DFT results

BiSbTe3 in P2/m, no. 10, Y_{Bi}, an ordered alloy, in the growth that favours it most, with chemical potentials relative to the elements of -4.07 eV for Y and -0.53 eV for Bi; r2SCAN+rVV10 with HSE06 band edges (remark: an unsure finite-size correction; not checked against measurements); formation energy with Fermi level at valence band top (charge 0): 0.21 eV; formation energy with Fermi level in mid gap: 0.21 eV
2H-WS2 (P63/mmc) with a substitutional F_S density of 7.7×10²⁰ cm⁻³ (2.08% of the S sublattice), bulk layered crystal, periodic array of neutral dopants, at the undoped r2SCAN+rVV10 lattice, site symmetry m, no spin-orbit coupling; LAK on r2SCAN+rVV10 geometries (remark: not checked against measurements; another form is close in energy, and other methods may prefer it); magnetic moment per dopant: 1 μB; magnetic moment on F: 0.05 μB; magnetic moment on F's neighbors: 0.76 μB
Ge dangling bond (backed by three Si) with added OH near the interface of SiO2 on relaxed Si0.75Ge0.25(001), 0.6 Å into the Si0.75Ge0.25 from interface 2; hybrid DFT (HSE06) (remark: one site in one model; the passivant doesn't stay bonded at the defect; the defect moves or rebonds away from this site; its rebonding leaves an atom further out short of a bond; its depth differs with its charge; this method missed its lab check); isotropic Ge-73 hyperfine coupling of the atom with the most spin (charge state -1): -217.8 MHz
a shorted capacitor of polar (Pca21) Hf0.5Zr0.5O2 (111) between Pt(111) electrodes, 6 cation planes thick, ordered alloy, fcc Pt strained to fit the film, abrupt single-domain model, polarization counted from cubic fluorite, with La in place of all the outermost cations and 1/2 O removed for each outermost cation at its top interface, polarized away from the top interface, at the interface that the polarization points toward; r2SCAN+rVV10 (remark: not checked against measurements); distance from the film's outermost cations to the electrode's first plane: 2.79 Å; buckling of the electrode's first plane: 0.31 Å; Bader charge of the nearer half of the electrode: -1.39 e/nm²; mean Bader charge of the film's outermost O: -1.22 e; greatest height of the film's O beyond its outermost cations: 0.85 Å
Si2N2O in Cmc21, Co on Si's site, net spin 6 μB at charge +1 and 5 μB at charge 0; hybrid DFT (HSE06) (remark: such values missed their lab check); effective phonon energy (charge +1, along the +1/0 configuration coordinate): 38 meV; relaxation energy (charge 0, from the geometry of charge +1): 0.78 eV; Huang Rhys factor (charge 0, from the geometry of charge +1): 14; effective phonon energy (charge 0, along the +1/0 configuration coordinate): 45 meV; emission width at 0 K (electron capture at charge +1): 0.56 eV
a-SiO2 with 4.1 F atoms/nm², etch step (*O)SiF3 + FNO(g) → *ONO + SiF4(g) (FNO breaking the last Si-O back bond; once the site has reacted with 2 HF), at the Si that starts bonded to F at 1.56, F at 1.57, F at 1.57 and O at 1.60 Å, whose 1.60 Å bond breaks, 1.45 nm² cell; RPBE//r2SCAN+rVV10 (remark: not checked against measurements; one patch of a glass that a learned potential made; one site of one small amorphous model; the surface is metastable, as it has a lower form); adsorption energy before reaction (negative if bound): -0.26 eV; reaction energy (from the separated reactants to the separated products): -0.18 eV; reaction energy (from the separated reactants to the separated products, at the best site found): -0.34 eV; reaction energy (from the separated reactants to the adsorbed products, before desorption): 0.69 eV
amorphous In-Zn-O with In:Zn = 1:2, O atom (bonded to 1 In and 3 Zn; 3.45 Å from the defect) at interstitial H (charge -1; as a hydroxyl; nearest metals Zn at 2.5 Å, Zn at 2.6 Å, Zn at 2.6 Å, In at 2.7 Å and In at 2.7 Å); DFT (r2SCAN) (remark: not checked against measurements; a learned potential made the glass; it may ionize in a larger cell; metals trap two of the electrons, and in HSE06 such forms are almost never as stable as charge +1; includes a lasting rearrangement of the glass; without the cell's charged background, about 0.2 eV higher per unit of positive charge; with the core hole its sign may differ); initial-state O 1s binding-energy shift (relative to its element's mean in the defect-free film): -0.11 eV; initial-state O 1s binding-energy shift (relative to the same atom without the defect): -0.12 eV
MgZn3Se4 in P-43m, no. 215, vanadium atom occupying a Zn lattice site, an ordered alloy; DFT (r2SCAN); distance from the V atom to its nearest neighbour, Se (charge +1): 2.46 Å; displacement of the V atom from the lattice site (charge +1): 0.01 Å; distance from the V atom to its nearest neighbour, Se (charge 0): 2.54 Å; displacement of the V atom from the lattice site (charge 0): 0.14 Å
elementary step Al(C2H5)F* + * → AlF* + C2H5* on Al-terminated Ni2Al3(10-11); rev-vdW-DF2 (remark: this method missed its lab check; the barrier may be too low, as DFT didn't follow the whole path); activation barrier from the adsorbed reactant: 0.39 eV
CF2 on the bare Si(111) (2×2) adatom–rest-atom surface, coverage 0.65 per nm², intact; r2SCAN+rVV10 (remark: the gap nearly closes, so it's sensitive to the cell and method; at best metastable, as a reacted form is lower in r2SCAN+rVV10); vacuum level shift on adsorption: 0.11 eV; magnitude of the adsorbate's Hirshfeld spin moment: 0.79 μB
gas-phase dissociative ionization e⁻ + GeMe3(NiPr2) → GeMe2(NiPr2) + CH3⁺ + 2 e⁻; r2SCAN-D4//ωB97X-D3(BJ) (remark: not checked against measurements); thermochemical threshold energy at 0 K: 13.09 eV
SiH3Cl(ads) → SiH3(ads) + Cl(ads) on Si-terminated NbSi2(10-12) at an Cl precoverage of 9.1 nm⁻², 1.53 nm² cell; optB88-vdW//rev-vdW-DF2 (remark: the same calculation in rev-vdW-DF2 missed its lab check on clean surfaces' barriers; the surface itself rearranges; the layer rearranges into a lower form than its reference; an adsorbed state may be short-lived; the layer has a lower arrangement that the search missed; the barrier may be too high, as the path starts above the reactants' lowest state; counts from the reactant's rearranged layer; the top may be too high, as its layer is in a higher form than the reactant's; the search may have missed a lower arrangement of the layer; may include a further rebuilding of the surface); activation barrier from the adsorbed reactant: 2.49 eV